Computed values

Q: What does r2SCAN meta-GGA give for monoclinic CeAs₂P₃ (P2₁/m)?
A: The average Ce Bader charge is 1.70 e, the average As Bader charge is -0.41 e and the average P Bader charge is -0.29 e.

Q: What does r2SCAN meta-GGA give for monoclinic RhCdSr₂O₆ (P2₁/c)?
A: The average Sr Bader charge is 1.64 e, the average Cd Bader charge is 1.35 e, the average Rh Bader charge is 1.99 e and the average O Bader charge is -1.10 e.

Task: estimate the r2SCAN meta-GGA result for LiTl2Np3O12 (R-3m).
Answer: average Li Bader charge 0.91 e, average Tl Bader charge 0.88 e, average Np Bader charge 2.97 e and average O Bader charge -0.97 e

Task: estimate the r2SCAN meta-GGA result for hexagonal Sn₂Hf₆Si (P6̄2m).
Answer: average Hf Bader charge 0.98 e, average Sn Bader charge -1.79 e and average Si Bader charge -2.30 e

Q: What does r2SCAN meta-GGA give for hexagonal Zn₃Ni₂Ti₃ (P6̄2m)?
A: The average Ti Bader charge is 1.36 e, the average Ni Bader charge is -1.33 e and the average Zn Bader charge is -0.47 e.

Task: estimate the r2SCAN meta-GGA result for monoclinic AgTl₃F₆ (C2/m).
Answer: average Tl Bader charge 1.21 e, average Ag Bader charge 0.84 e and average F Bader charge -0.75 e

Q: What does r2SCAN meta-GGA give for tetragonal Sn₃Pd₄MgCa₂ (P4̄m2)?
A: The average Ca Bader charge is 1.45 e, the average Mg Bader charge is 1.51 e, the average Pd Bader charge is -1.12 e and the average Sn Bader charge is 0.02 e.

Q: What does r2SCAN meta-GGA give for tetragonal InIrSr₂C (P4/mmm)?
A: The average Sr Bader charge is 1.35 e, the average Ir Bader charge is -0.72 e, the average In Bader charge is -0.81 e and the average C Bader charge is -1.17 e.

Q: What does r2SCAN+U give for cubic Np₃CdRb₄O₁₂ (Im3̄m)?
A: The average Rb Bader charge is 0.85 e, the average Cd Bader charge is 1.39 e, the average Np Bader charge is 2.82 e and the average O Bader charge is -1.11 e.

Task: estimate the r2SCAN meta-GGA result for orthorhombic InAuZr₂ (Pmmm).
Answer: average Zr Bader charge 1.19 e, average Au Bader charge -1.62 e and average In Bader charge -0.76 e

Task: estimate the r2SCAN meta-GGA result for hexagonal GaNiDy₃S₇ (P6₃).
Answer: average Dy Bader charge 1.99 e, average Ni Bader charge 0.81 e, average Ga Bader charge 1.32 e and average S Bader charge -1.16 e

Q: What does r2SCAN+U+rVV10 give for trigonal CrPbNaCl₆ (P3̄1c)?
A: The average Na Bader charge is 0.90 e, the average Pb Bader charge is 1.35 e, the average Cr Bader charge is 1.68 e and the average Cl Bader charge is -0.65 e.